{"formula": "C2GaGeHf4", "sg": "P-6m2", "xc": "r2SCAN", "density of electronic states g(E) within roughly 0.2 eV on either side of the Fermi level [states/eV per atom]": 0.322}
{"formula": "ordered In0.25Al0.75P(010) surface", "sg": "Cm", "case": "d_slab = 5.9 Å", "xc": "r²SCAN+D4", "valence band maximum below the vacuum level [eV]": 5.90}
{"formula": "stannite-type CCoTS", "case": "Mn substitutional on Cu, 1 out of 8", "xc": "vdW-DF-cx", "remark": "doubtful: it includes the strain energy of another functional's geometry", "substitution energy [eV]": -0.06}
{"formula": "palladium platinum antimonide (PdPtSb2)", "sg": "P-3m1", "case": "Si substitutional on Sb, 1 out of 18", "xc": "r2SCAN", "density of electronic states g(E) within roughly 0.4 eV on either side of the Fermi level [states/eV per atom]": 0.432}